DFT results

[r²SCAN] CrTiCN (Pmmm): magnetization M = 0.00 μ_B/atom
[vdW-DF2] VNaO₂ (C2/m): magnetization M = 0.00 μ_B/atom